First-principles data

An added Cl atom (bonded to 1 Ga at 2.19 Å and 1 Al at 2.58 Å with an angle of 138°; 0.9 Å into the amorphous Al2SiO5 from the interface at the Ga face (0001) of GaN) at a Ga dangling bond (backed by three N) with added Cl (charge 0; 0.1 Å into the GaN from the interface at the Ga face (0001) of GaN) in a stack of Al2SiO5 on (0001)-oriented GaN was studied in hybrid DFT (HSE06) (remark: one small model of the interface; includes a wider rearrangement of the stack), where its q_Cl (IAO, ground state) equals -0.17 e.